Calculations on InScGaAlO6 in Cm with LAK (remark: doubtful: it includes the strain energy of another functional's geometry) yield a ΔE_mix vs. Cm InGa2AlO6 and Cm InSc2AlO6 of -69.12 meV/atom.